| Crystal | Symmetry | Theory | Result |
|---|---|---|---|
| As1 Ca1 Zr1 | P4/nmm, No. 129 | r2SCAN meta-GGA | elastic constant (C11) 127 GPa; elastic constant (C12) 70.3 GPa; elastic constant (C13) 32.9 GPa; elastic constant (C33) 131 GPa; elastic constant (C44) 47.0 GPa; elastic constant (C66) 60.2 GPa |
| Co1 F6 Ni1 Sr1 | P-31c, No. 163 | r²SCAN+U | elastic constant (C11) 118 GPa; elastic constant (C12) 67.1 GPa; elastic constant (C13) 62.0 GPa; elastic constant (C33) 87.5 GPa; elastic constant (C44) 40.4 GPa; elastic constant (C15) 12.0 GPa |